crystal & case & theory & remark & E$_{2OH}$ − E$_{molecule}$ [eV] \\
\hline
H2O impurity (one molecule, intact or as two OH) in amorphous InGaZnO$_4$ from a 270 K/ps quench & at a site beside a void where it rests at charge 0 as two hydroxyls, with O bonded to Ga at 1.91 Å, In at 2.22 Å, Zn at 2.35 Å, and O bonded to Zn at 2.00 Å, Zn at 2.06 Å, In at 2.25 Å & HISS & a learned potential made the glass; not checked against measurements, and a related check on crystals missed; one site in one model; includes a lasting rearrangement of the glass & -1.37 \\